First-principles data

At the ωB97X-D3(BJ) level, gaseous Hf(OtBu)2⁻ (doublet, anion of: bis(tert-butoxo)hafnium) shows a Hf-O distance (center to ligand) of 1.981 Å and a O-Hf-O angle of 178 degrees.
According to ωB97X-D3(BJ), gaseous HfOCl2⁻ (doublet, anion of: dichlorooxohafnium) has a Hf-O distance of 1.776 Å, a Hf-Cl distance (center to ligand) of 2.445 Å, a Cl-Hf-Cl angle of 120 degrees and a Cl-Hf-O angle of 114 degrees.
According to ωB97X-D3(BJ), an intermediate of the gas-phase reaction Hf(MeCp)2(CH3)2 + HOSiH2OSiH2OH → Hf(OSiH2OSiH2OH)(MeCp)(CH3)2 + MeCpH (singlet, whose only reacting bonds are the old H-O and the new Hf-O and the new H-C; path: direct proton transfer from the second OH; second reactant: a molecular model of a pair of neighbouring silanols; surface modeled: silica; MeCpH: 1-methylcyclopentadiene) has a Hf-O distance (bond that the reaction forms) of 2.46 Å, a Hf-O Mayer bond order (bond that the reaction forms) of 0.26, a H-C distance (bond that the reaction forms) of 1.10 Å, a H-C Mayer bond order (bond that the reaction forms) of 0.90, a H-O distance (bond that the reaction forms) of 3.07 Å and a H-O Mayer bond order (bond that the reaction forms) of 0.00.
According to ωB97X-D3(BJ), the gas-phase reaction Hf(CH3O)3Cp + SiH(NH2)3 → HfH(CH3O)2Cp + Si(NH2)3(OCH3) (second reactant: a molecular model of a hydride on nitride; surface modeled: silicon nitride) has a Hf-O distance (reacting bond in the first reactant) of 1.94 Å, a Hf-O Mayer bond order (reacting bond in the first reactant) of 1.02, a Hirshfeld charge on the Hf in the first reactant of 0.73 e, a Si-H distance (reacting bond in the second reactant) of 1.49 Å, a Si-H Mayer bond order (reacting bond in the second reactant) of 0.95 and a Hirshfeld charge on the Si in the second reactant of 0.42 e.
According to B3LYP-D4/C-PCM, the second transition state in the aqueous cleavage of the Hf-O bond of Hf(OH)3-OTi(OH)3 (a cluster model of doped or mixed HfO2) by HF with H3O⁺ (3 further explicit waters, etchant at 1 mol/L, its parts already together, a path on which the metal first binds the new group; at this point: 2 H transfers) has a Hf-O distance (bond to the leaving group) of 2.195 Å and a magnitude of the imaginary frequency of 816 cm-1.
At the ωB97X-D3(BJ) level, the gas-phase reaction Hf(CH3O)(MeCp)2(CH3) + cyclo[OSiH2OSiH2] → Hf(OSiH2OSiH2OCH3)(MeCp)2(CH3) (second reactant: a molecular model of a siloxane ring of two Si; surface modeled: silica) shows a Hf-O distance (broken bond, in the product) of 4.16 Å, a Hf-O Mayer bond order (broken bond, in the product) of 0.00, a Hf-O distance (new bond in the product) of 1.99 Å, a Hf-O Mayer bond order (new bond in the product) of 0.88, a Si-O distance (new bond in the product) of 1.65 Å and a Si-O Mayer bond order (new bond in the product) of 1.14.
According to B3LYP-D4/C-PCM, the first-formed intermediate in the aqueous reaction of HF₂⁻ with the HfO₂ model cluster Hf(OH)₃-OHf(OH)₃ that breaks the hafnium–oxygen bond (2 further explicit waters, etchant at 1 mol/L, a path on which the metal first binds the new group; at this point: with the bond whole and a new group other than water on the metal) has a Hf-O distance (bond to the leaving group) of 2.028 Å, a Hf-F distance (new bond) of 2.039 Å and an angle between the new bond and the bond to the leaving group of 165 degrees.
At the ωB97X-D3(BJ) level, the transition state of the gas-phase reaction Hf(CH3O)3Cp + SiH(NH2)3 → HfH(CH3O)2Cp + Si(NH2)3(OCH3) (singlet path; second reactant: a molecular model of a hydride on nitride; surface modeled: silicon nitride) (remark: another of the model's groups binds in the highest saddle, which may lie too low) shows a Hf-O distance (breaking bond) of 2.28 Å, a Hf-O Mayer bond order (breaking bond) of 0.37, a Si-H distance (breaking bond) of 1.62 Å, a Si-H Mayer bond order (breaking bond) of 0.63, a Hf-H distance (forming bond) of 2.10 Å and a Hf-H Mayer bond order (forming bond) of 0.31.
According to B3LYP-D4/C-PCM, the intermediate in the aqueous cleavage of the Hf-O bond of Hf(OH)3-OAl(OH)2(H2O) (a cluster model of doped or mixed HfO2) by F⁻ (3 further explicit waters, etchant at 1 mol/L, a path on which the metal first binds the new group; at this point: with the bond whole and a new group other than water on the metal) has a Hf-O distance (bond to the leaving group) of 2.246 Å, a Hf-F distance (new bond) of 2.032 Å and an angle between the new bond and the bond to the leaving group of 89 degrees.
At the ωB97X-D3(BJ) level, gaseous Hf(OH)3⁺ (singlet, cation of: trihydroxohafnium) shows a Hf-O distance (center to ligand) of 1.876 Å and a O-Hf-O angle of 114 degrees.
At the B3LYP-D4/C-PCM level, the third transition state in the aqueous cleavage of the Hf-O bond of Hf(OH)3-OHf(OH)3 (a cluster model of HfO2) by NH2OH (by its O) (3 further explicit waters, etchant at 1 mol/L, a path on which the metal first binds the new group; at this point: Hf-O breaks) shows a Hf-O distance (bond to the leaving group) of 3.275 Å and a magnitude of the imaginary frequency of 77 cm-1.
According to ωB97X-D3(BJ), the gas-phase reaction HfCpCl3 + C6H5OH → Hf(OC6H5)CpCl2 + HCl (second reactant: a molecular model of a phenolic hydroxyl; surface modeled: an oxidised carbon mask, or a resist) has a Hf-O distance (new bond in the first product) of 1.93 Å, a Hf-O Mayer bond order (new bond in the first product) of 1.05, a Hirshfeld charge on the Hf in the first product of 0.62 e, a H-Cl distance (new bond in the second product) of 1.28 Å and a H-Cl Mayer bond order (new bond in the second product) of 0.99.